First-principles data

## SiO₂ on the polar planes of GaN, Ga atom (bonded to 2 N at 1.95 to 1.98 Å and 1 Si at 2.44 Å; 2.3 Å from the defect's centre; 0.3 Å into the GaN from the interface at the Ga face (0001) of GaN) at an N vacancy (charge +1; 1.3 Å into the GaN from the interface at the Ga face (0001) of GaN) in a stack
HSE06 results
remark: one small model of the interface; atoms move off their sites
q_Ga (IAO, ground state): 0.56 e

## Si₃N₄ on the polar planes of Al₀.₂₅Ga₀.₇₅N, Ga atom (bonded to 3 N at 1.94 to 1.98 Å; 1.9 Å from the defect's centre; 4.0 Å into the Al0.25Ga0.75N from the interface at the N face (000-1) of Al0.25Ga0.75N) at an N vacancy (charge +1; 3.3 Å into the Al0.25Ga0.75N from the interface at the N face (000-1) of Al0.25Ga0.75N) in a stack
HSE06 results
remark: one small model of the interface
q_Ga (IAO, ground state): 0.64 e